Simulation summary

Q: What does r²SCAN give for CaMgAu2 (P4/mmm)?
A: The formation enthalpy is -0.70 eV atom⁻¹.

Q: What does GGA-PBEsol give for PbSn2Se3 (P-3m1)?
A: The bulk modulus B_0 is 55 GPa.

Q: What does GGA-PBEsol give for ZrN (P-62m) (lattice fixed to that of ZrO)?
A: The ρ_0 × λ (∥ c) is 8.486 10⁻¹⁶ Ω m².

Task: estimate the GGA-PBEsol result for TiRuAl2 (P4/mmm) (remark: without LO-TO splitting).
Answer: ω_max(Γ) 357 cm^-1